{"compound": "Bi₂NiF₈", "space_group": "C2/m, no. 12", "method": "r2SCAN+U+rVV10", "volume [Å³/atom]": 12.6}
{"compound": "Zn0.629Sn0.371Se", "space_group": "F-43m", "system": "random alloy", "method": "r2SCAN meta-GGA", "remark": "The cell didn't keep the structure that is given, since its atoms moved up to 2.2 Å from their sites, so its values are those of a distorted form", "volume [Å³/atom]": 25.8}